We ran r2SCAN meta-GGA on alpha-BaP₂Zn₂ and found that its V_zz(Ba) is -5.31 ×10²¹ V/m², its Ba-site field-gradient asymmetry parameter is 0.42, its Ba quadrupolar coupling magnitude is 30.3 MHz and its highest zero-field quadrupole resonance frequency of the Ba nuclei is 15.6 MHz.
We ran r2SCAN meta-GGA on YFe2Al9 in I41/amd and found that its average QTAIM atomic volume of Y is 16.9 Å³, its average QTAIM atomic volume of Fe is 28.4 Å³ and its average QTAIM atomic volume of Al is 12.7 Å³.
When Pd2P2O7 in C2/c is calculated with r2SCAN meta-GGA, the G is 30.1 GPa, the modulus of elasticity is 77.6 GPa, the transverse contraction ratio is 0.29, the density is 4.61 g/cm3, the hydrostatic bulk modulus is 51.5 GPa and the universal anisotropy factor A_U is 9.0.
We ran r²SCAN+rVV10 on CsPbInBr6 in P312 and found that its energy separation between the two highest valence bands is 0.49 eV.
We ran r²SCAN+rVV10 on C₁₄H₉ClN₂O₂ in P2₁ and found that its G is 4.2 GPa, its modulus of elasticity is 11.4 GPa, its transverse contraction ratio is 0.34, its density is 1.58 g/cm3, its hydrostatic bulk modulus is 11.3 GPa and its universal anisotropy factor A_U is 7.9.
We ran r2SCAN meta-GGA on InLa₆Zn in I4/mmm and found that its net magnetic moment μ is 0.00 Bohr magnetons per atom.
We ran r²SCAN+U on CrMn₃O₂₄P₆ in R3 and found that its d_NN(P–O) is 1.51 Å, its d_NN(Cr–O) is 1.80 Å and its d_NN(Mn–O) is 1.86 Å.
When LaPt₂Sn₂ in P2₁/m is calculated with r2SCAN meta-GGA (remark: metallic, and in good metals electrons carry most of the heat), the Pugh's ductility index (B/G) is 5.15, the longitudinal wave velocity is 3.62 km/s, the transverse acoustic velocity is 1.42 km/s, the average sound velocity is 1.61 km/s, the Debye characteristic temperature is 169 K and the minimum phonon thermal conductivity is 0.45 W/m·K.
We ran r2SCAN meta-GGA on AlLa₂Zn₂ in C2/m and found that its average QTAIM atomic volume of La is 26.4 Å³, its average QTAIM atomic volume of Zn is 25.1 Å³ and its average QTAIM atomic volume of Al is 21.1 Å³.
When C₇H₂BrF₄NO in P-1 is calculated with r²SCAN+rVV10, the number of 2p electrons per carbon atom in filled states is 2.4, the centroid of the occupied C 2p PDOS (E_VBM = 0) is -5.90 eV, the number of 1s electrons per hydrogen atom in filled states is 0.5, the centroid of the occupied H 1s PDOS (E_VBM = 0) is -6.74 eV, the number of 2p electrons per oxygen atom in filled states is 4.5 and the centroid of the occupied O 2p PDOS (E_VBM = 0) is -4.54 eV.
We ran r2SCAN meta-GGA on LuO₄V in P4/nbm and found that its number of 5d electrons per lutetium atom in filled states is 1.1, its centroid of the occupied Lu 5d PDOS (E_VBM = 0) is -3.44 eV, its number of 4f electrons per lutetium atom in filled states is 14, its centroid of the occupied Lu 4f PDOS (E_VBM = 0) is -2.17 eV, its number of 3d electrons per vanadium atom in filled states is 2.9 and its centroid of the occupied V 3d PDOS (E_VBM = 0) is -3.72 eV.
We ran HSE06 hybrid DFT on Al₂CdSe₂Te₂ in P1 and found that its calculated direct gap E_g^dir is 2.69 eV, its calculated SOC-corrected band gap is 2.52 eV and its calculated lowest direct bandgap including spin-orbit interaction is 2.52 eV.
We ran r2SCAN meta-GGA on AuIn₃Y₂ in Pmm2 and found that its density of electronic states at ε_F is 0.52 per eV per atom.
When NdCuGa3 in I4mm is calculated with r2SCAN meta-GGA, the ρ × λ (worst axis) is 21.7 ×10⁻¹⁶ Ω m².
We ran r2SCAN meta-GGA on C₂NZr₈ in C2/m and found that its average imaginary part of the interband relative permittivity (800–2500 nm) is 35.
We ran r2SCAN meta-GGA on InSnTi₄ in C2/m and found that its C46 is -0.5 GPa.
We ran r2SCAN meta-GGA on CPTa₂ in P6₃/mmc and found that its calculated SOC-corrected band gap is 0.00 eV.
When O₆RhY₃ in R-3 is calculated with HSE06 hybrid DFT, the calculated direct gap E_g^dir is 3.87 eV and the calculated SOC-corrected band gap is 3.84 eV.
We ran r2SCAN meta-GGA on LiCmCl₄ in I4₁/a and found that its number of electrons in occupied 6d states per curium atom is 1.6, its number of electrons in occupied 5f states per curium atom is 7.1, its centre of the filled Cm 5f band with respect to the valence band maximum is -1.46 eV, its number of 3p electrons per chlorine atom in filled states is 5.5 and its centroid of the occupied Cl 3p PDOS (E_VBM = 0) is -1.56 eV.
We ran r2SCAN meta-GGA on CoHfNi₂ in P4/mmm and found that its C11 is 281 GPa, its C12 is 150 GPa, its C13 is 143 GPa, its C33 is 306 GPa, its C44 is 128 GPa and its C66 is 134 GPa.
When GaNb₂Pt₉ in P4/mmm is calculated with r2SCAN meta-GGA, the absorption cross section per particle volume (C_abs/V) for a small sphere immersed in water, 400 to 700 nm is 7.1 μm²/μm³ and the absorption cross section per particle volume (C_abs/V) for a small sphere immersed in water, 700 to 1350 nm is 3.0 μm²/μm³.
We ran r2SCAN meta-GGA on RaCe2CoS5 in I4/mcm and found that its average Bader charge of Ra is 1.56 e, its average Bader charge of Ce is 1.87 e, its average Bader charge of Co is 0.88 e and its average Bader charge of S is -1.24 e.
We ran r2SCAN meta-GGA on GaIn₅Rh₆ in Cmmm and found that its unscreened Drude ħω_p is 4.72 eV, its minimum unscreened ħω_p over polarizations is 4.62 eV, its lowest plasmon frequency is 12.99 eV, its solar absorptance of an opaque sample is 47 %, its visible light transmittance of a 10 nm film is 31 % and its hyperbolic spectral bandwidth Δ(ħω) is 0.00 eV.
We ran r²SCAN+U on O₁₆P₄SbV₃ in Pm and found that its 300 K effective density of valence-band states N_V is 4.2e+20 cm^-3, its energy offset ΔE to the next same-spin valence band is 0.07 eV and its energy offset to the valence-band maximum of the other spin channel is 0.87 eV.
We ran r2SCAN meta-GGA on CoGa₄Th in Cmcm and found that its V_zz(Th) is 20.1 ×10²¹ V/m², its Th-site field-gradient asymmetry parameter is 0.38, its Th quadrupolar coupling magnitude is 1508 MHz, its highest zero-field quadrupole resonance frequency of the Th nuclei is 440 MHz, its V_zz(Co) is -2.46 ×10²¹ V/m² and its Co-site field-gradient asymmetry parameter is 0.18.
When RhS₆Ti₃ in R-3 is calculated with r2SCAN meta-GGA, the number of 4d electrons per rhodium atom in filled states is 7.9, the occupied Rh 4d band center relative to the Fermi level is -3.12 eV, the number of 3d electrons per titanium atom in filled states is 2.8, the occupied Ti 3d band center relative to the Fermi level is -3.25 eV, the number of 3p electrons per sulfur atom in filled states is 4.5 and the occupied S 3p band center relative to the Fermi level is -4.14 eV.
We ran r²SCAN+rVV10 on C₁₄H₁₅FN₄O₄ in P-1 and found that its average QTAIM atomic volume of C is 8.0 Å³, its average QTAIM atomic volume of H is 5.4 Å³, its average QTAIM atomic volume of O is 16.9 Å³, its average QTAIM atomic volume of N is 13.9 Å³ and its average QTAIM atomic volume of F is 14.6 Å³.
When CaCuSr₃ in Pm-3m is calculated with r2SCAN meta-GGA, the average Bader charge of Sr is 1.04 e, the average Bader charge of Ca is -0.87 e and the average Bader charge of Cu is -2.26 e.
We ran r2SCAN meta-GGA on the 155Gd Mössbauer parameters of Br₄GdLa₃O₄ in P4mm and found that its gadolinium isomer shift δ_IS (rel. to source in SmPd₃ matrix) is 0.58 mm/s, its Gd Mössbauer quadrupole coupling constant e²qQ is 8.60 mm/s, its V_zz(Gd) is 19.5 ×10²¹ V/m² and its Gd-site field-gradient asymmetry parameter is 0.00.
We ran r2SCAN meta-GGA on Cu₂InLa₂Rh₅ in P4/mbm and found that its E_form is -0.47 eV atom⁻¹.
When In₂Y₆Zn in P-62m is calculated with r2SCAN meta-GGA, the E_form is -0.43 eV atom⁻¹.
When SrCaLa2Se4 in P2/m is calculated with r²SCAN+rVV10, the interband contribution to ε_2 at 0.5 eV is 1.8, the interband contribution to ε_2 at 0.75 eV is 7.9, the interband contribution to ε_2 at 1 eV is 3.1, the interband contribution to ε_2 at 1.25 eV is 1.4, the interband contribution to ε_2 at 1.5 eV is 1.2 and the interband contribution to ε_2 at 2 eV is 2.0.